Simulation summary

Fe6PtPd (Cm) / hybrid DFT (HSE06) / density of states within about 0.4 eV of the Fermi energy 0.346 states/eV per atom / electron spin polarization in an energy window around EF -54.31 % / maximum local spin moment 3.235 Bohr magnetons
TiNiAl4 (P-1) / DFT (LDA) / density of states within about 0.4 eV of the Fermi energy 0.529 states/eV per atom
WZn12 (Im-3) / HSE12s / density of states within about 0.4 eV of the Fermi energy 0.233 states/eV per atom
Ga6AsBi5 (C222), on the lattice of Ga6AsSb5 / DFT (r2SCAN) / density of states within about 0.4 eV of the Fermi energy 0.044 states/eV per atom
Gd4SnPTe2 (Imma), C2/m order with 62% unlike pairs / DFT (r2SCAN) (remark: doubtful) / density of states within about 0.4 eV of the Fermi energy 0.350 states/eV per atom
Fe2Pt3Pd7 (C2/m) / PBEsol+SOC / density of states within about 0.4 eV of the Fermi energy 1.055 states/eV per atom / maximum local spin moment 3.214 Bohr magnetons / maximum absolute local orbital moment 0.071 Bohr magnetons
HfCoSi (Pnma), +5.4% shear strain between [001] and [100] / DFT-PBEsol / density of states within about 0.4 eV of the Fermi energy 0.687 states/eV per atom / energy relative to the unstrained structure 15.23 meV/atom / stress in shear 6.284 GPa
Pt5S3Se6Te (P3m1), +2.25% biaxial strain in the (0001) plane / r²SCAN+D3(BJ) / density of states within about 0.4 eV of the Fermi energy 0.251 states/eV per atom / energy relative to the unstrained structure 11.36 meV/atom / average of the two in-plane principal stresses (tension taken as positive) 3.907 GPa
PdNi8CuSn2 (P3m1) / vdW-DF-cx / density of states within about 0.4 eV of the Fermi energy 1.260 states/eV per atom
C12H16Cl2AuN4O8 (P-1) / DFT (LDA) / density of states within about 0.4 eV of the Fermi energy 0.066 states/eV per atom
CaTi2O4 (Cmcm), +1.5% shear strain between [100] and [001] / WC / density of states within about 0.4 eV of the Fermi energy 0.435 states/eV per atom
Ba3Au2Zn2P4 (P-3m1), -2% biaxial strain in the (0001) plane / DFT-PBEsol / density of states within about 0.4 eV of the Fermi energy 0.221 states/eV per atom / average of the two in-plane principal stresses (tension taken as positive) -2.402 GPa
In3TeSeS2 (P-1), P-1 order with 80% unlike pairs / DFT-PBEsol / density of states within about 0.4 eV of the Fermi energy 0.206 states/eV per atom
CaAuIn (Pnma), at 4 GPa / DFT (r2SCAN) / density of states within about 0.4 eV of the Fermi energy 0.400 states/eV per atom
Ru3Ag2Co7 (P3m1) / rMS-RPBEl / density of states within about 0.4 eV of the Fermi energy 0.885 states/eV per atom / electron spin polarization in an energy window around EF -32.99 % / maximum local spin moment 1.860 Bohr magnetons
Ta3In2Te6 (R32), on the lattice of Ta3In2Se6 / DFT-PBEsol / density of states within about 0.4 eV of the Fermi energy 0.447 states/eV per atom
Sn2Ta2SSe7 (P3m1) / DFT (LDA) / density of states within about 0.4 eV of the Fermi energy 0.357 states/eV per atom
Ir8Li3ZnGe4 (I4/mmm), on the lattice of Co8Li3ZnGe4 / DFT-PBEsol / density of states within about 0.4 eV of the Fermi energy 0.177 states/eV per atom / isotropic shear modulus μ (Hill approximation) 180.6 GPa / E_Hill 477.7 GPa / elastic tensor component C11 688.7 GPa / elastic tensor component C12 338.9 GPa / elastic tensor component C13 306.9 GPa
Y3Sc2SiTe5 (C2/m), -1.6% biaxial strain in the (010) plane / HSEsol+SOC / density of states within about 0.4 eV of the Fermi energy 0.239 states/eV per atom
CePd2Al3In5 (Cm), +3% biaxial strain in the (100) plane, other dimensions held / hybrid DFT (HSE06) / density of states within about 0.4 eV of the Fermi energy 0.237 states/eV per atom / electron spin polarization in an energy window around EF 1.08 % / maximum local spin moment 1.025 Bohr magnetons
PdNi5 (C2/m), no spin / SOGGA / density of states within about 0.4 eV of the Fermi energy 2.327 states/eV per atom
ZrTiPt10P2 (I4/mmm) / optPBE-vdW / density of states within about 0.4 eV of the Fermi energy 0.531 states/eV per atom
MnCu14Sn (P4/mmm), on the lattice of MnNi14Sn / DFT-PBEsol / density of states within about 0.4 eV of the Fermi energy 0.369 states/eV per atom / electron spin polarization in an energy window around EF -21.51 % / maximum local spin moment 3.479 Bohr magnetons
In5AlP2As4 (P4mm), -1% uniaxial strain along [110] / DFT-PBEsol / density of states within about 0.4 eV of the Fermi energy 0.449 states/eV per atom / energy relative to the unstrained structure 0.940 meV/atom / σ_uniaxial (tensile > 0) -1.423 GPa